At the r²SCAN+rVV10 level, tetragonal NbP2Se8 (space group P-4n2, no. 118) shows a calculated band gap Eg of 1.15 eV.
At the HSE level, tetragonal HfLiNO (space group P4/mmm, no. 123) shows a calculated band gap Eg of 0.75 eV.
According to HSE, olivine FeMgO4Si has a calculated band gap Eg of 3.92 eV.
At the HSE level, tetragonal Ca2CrF6 (calcium chromium fluoride) (space group P42/mnm, no. 136) shows a calculated band gap Eg of 3.58 eV.